Ga₃Zr₃N₇ (space group P4̄m2, tetragonal) / the learned potential PET-MAD, at its own relaxed structure and not DFT's / MLIP-relaxed volume 11.76 Å³/atom / E_f (MLIP energies, MLIP-relaxed geometries) -1.196 eV/atom / MLIP energy above competing phases (MLIP-relaxed structures) 85 meV/atom